r²SCAN run on MgRu5 in Pbcm, no spin finished: cell volume per atom = 15.0 A^3/atom
r²SCAN run on monoclinic Sc2MoO6 in P21/c, No. 14 finished: computed band gap = 2.86 eV